DFT results

We ran r²SCAN with HSE06 band edges on Cr_Ga in BaGaSnH (P3m1) (at the chemical potentials of the host's decomposition phases) and found that its defect formation energy ΔHD,q (q = 0, EF = EV) is 1.47 eV, its defect formation energy ΔHD,q (q = -1, EF = EV) is 1.51 eV and its defect formation energy ΔHD,q (q = -2, EF = EV) is 2.27 eV. We ran r²SCAN with HSE06 band edges on Sb on Sn's site in TiSn7O16 (Immm) (site 4j at 0.5 0 0.38) (remark: further charges may be stable) and found that its FWHM at 300 K of the luminescence from hole capture by a centre of charge 0 is 0.57 eV. We ran HSE06 on Al on Hf's site in RbLiHfS3 (Cmcm) and found that its charge-state transition level (+1/-1) referenced to the VBM is 0.75 eV and its charge-state transition level (+1/-1) under the CBM is 1.76 eV. When Cl vacancy in ScOCl (Pmmn) is calculated with DD-RSH-CAM (remark: further charges may be stable), the charge-state transition level (+1/0) referenced to the VBM is 5.79 eV and the donor ionization energy (+1/0) is 2.05 eV. When a neutral Ba vacancy in BaB4O7 (Pnma) (Ba-rich) is calculated with r²SCAN, the formation energy is 11.14 eV. We ran RPA+ on r²SCAN's orbitals on Ge_i diffusion in boron arsenide (BAs) (zinc-blende, q = 0) (remark: r2SCAN's own value at that k-point differs by 0.40 eV from that with the cell's usual sampling, so the defect's levels disperse or its state differs; this method missed its lab check) and found that its migration energy for three-dimensional diffusion is 1.93 eV. When Al_Zn in ZnBeTe2 (Pmn2_1) is calculated with HSE06, the charge-state transition level (+1/-1) referenced to the VBM is 2.23 eV and the charge-state transition level (+1/-1) under the CBM is 0.39 eV. We ran HSE06 on C_O in barium tungstate (BaWO4) (P2_1/c) (4e (0.22, 0.73, 0.55)) (remark: further charges may be stable) and found that its charge-state transition level (+4/+2) referenced to the VBM is 2.69 eV, its charge-state transition level (+4/+2) under the CBM is 2.44 eV, its charge-state transition level (+2/+1) referenced to the VBM is 2.73 eV, its charge-state transition level (+2/+1) under the CBM is 2.40 eV, its charge-state transition level (+1/0) referenced to the VBM is 3.24 eV and its donor ionization energy (+1/0) is 1.89 eV. We ran r²SCAN with HSE06 band edges on Mg on Ga's site in Na8Ga2O7 (P21/c) (site 4e at 0.19 0.72 0.15) (remark: further charges may be stable) and found that its unpaired electron number in the q = 0 state is 1 and its unpaired electron number in the q = -1 state is 0.00. We ran r²SCAN with HSE06 band edges on As_Si in X1-LSO (at the chemical potential limit most favorable to the defect) and found that its defect formation energy ΔHD,q (q = +1, EF = EV) is -2.38 eV, its defect formation energy ΔHD,q (q = 0, EF = EV) is 1.63 eV and its defect formation energy ΔHD,q (q = -1, EF = EV) is 4.96 eV. When MgMn2O8 (P-3m1) is calculated with r²SCAN+rVV10, the lattice strain on going from bulk to free-standing monolayer is -1.5 %, the d_interlayer (bulk) is 5.32 Å and the d_min (interlayer, atom to atom) is 2.94 Å. When LaIn3(110) surface (Pm-3m) (outermost layer 2 In, subsurface LaIn and, on the other side, outermost layer LaIn, subsurface 2 In) is calculated with r²SCAN, the surface energy averaged over both terminations is 0.86 J m⁻² and the half the trace of the mean surface stress tensor (tensile positive) is 0.6 N/m. When Nb_Sc in wolframite-type scandium niobate is calculated with HSE06, the charge-state transition level (+2/+1) referenced to the VBM is 3.76 eV, the charge-state transition level (+2/+1) under the CBM is 1.44 eV, the charge-state transition level (+1/0) referenced to the VBM is 4.26 eV, the donor ionization energy (+1/0) is 0.95 eV, the acceptor ionization energy (0/-1) is 4.71 eV and the charge-state transition level (0/-1) under the CBM is 0.50 eV. We ran r²SCAN on the F_O-V_N associate in sinoite (disilicon dinitride oxide) (remark: F_O–v_N(0) can rearrange into a lower defect; F_O–v_N can rearrange into a lower defect) and found that its charge-state transition level (+2/0) referenced to the VBM is 1.41 eV and its acceptor ionization energy (0/-1) is 3.91 eV. When Zr_Bi in BiSnBS4 (P2_1) is calculated with r²SCAN+rVV10 with HSE06 band edges, the unpaired electron number in the q = +1 state is 0.00, the unpaired electron number in the q = 0 state is 1, the unpaired electron number in the q = -2 state is 1 and the unpaired electron number in the q = -3 state is 0.00. When VSbS4 (C2/m) is calculated with r²SCAN+rVV10, the E_exfol is 17.9 meV/Å², the exfoliation energy per atom is 65 meV/atom, the IE (monolayer) is 6.36 eV and the single-layer electron affinity is 5.67 eV.